DFT results

Mo₃WS₈ [P6̄m2] / DFT (r2SCAN) (remark: signs depend on the cell's orientation) / d22 coefficient for second-harmonic generation: -5.04 pm/V
Au₂BaGeSeS₃ [P1] / DFT (r2SCAN) (remark: signs depend on the cell's orientation) / d33 coefficient for second-harmonic generation: -3.97 pm/V / d23 coefficient for second-harmonic generation: -2.87 pm/V / d14 coefficient for second-harmonic generation: -1.52 pm/V / d31 coefficient for second-harmonic generation: 0.77 pm/V
InSe₃ [P1] / DFT (r2SCAN) (remark: signs depend on the cell's orientation) / d11 coefficient for second-harmonic generation: -108 pm/V / d22 coefficient for second-harmonic generation: 91.6 pm/V / d13 coefficient for second-harmonic generation: 44.3 pm/V / d12 coefficient for second-harmonic generation: 44.3 pm/V / d33 coefficient for second-harmonic generation: 40.8 pm/V / d16 coefficient for second-harmonic generation: -23.5 pm/V
PtSiS [Pca2₁] / DFT (r2SCAN) (remark: signs depend on the cell's orientation) / d33 coefficient for second-harmonic generation: -7.03 pm/V / d31 coefficient for second-harmonic generation: 1.74 pm/V / d32 coefficient for second-harmonic generation: -0.63 pm/V